Simulation summary

[transition-state theory on rev-vdW-DF2//r2SCAN+rVV10 (no better than guessing on published processes)] bare Ru(0001) vs. amorphous Si3N4 at 4.3 F nm⁻² and 4.3 NH nm⁻², initial uptake of tricarbonyl(2,3-dimethylbutadiene)ruthenium with no inhibitor, 10 Pa precursor partial pressure (remark: this method missed its lab check on sticking probabilities; first steps on ideal surfaces, not a film's selectivity; one patch of a glass that a learned potential made; the slab has a lower form; this approach missed its lab check on selectivity; uptake on Ru(0001) may be too high; uptake on fluorinated Si3N4 may be too high): log10 of the uptake rate on Ru(0001) over that on fluorinated Si3N4 at 150 °C = 18.6, log10 of the uptake rate on Ru(0001) over that on fluorinated Si3N4 at 250 °C = 15.9, log10 of the uptake rate on Ru(0001) over that on fluorinated Si3N4 at 350 °C = 14.1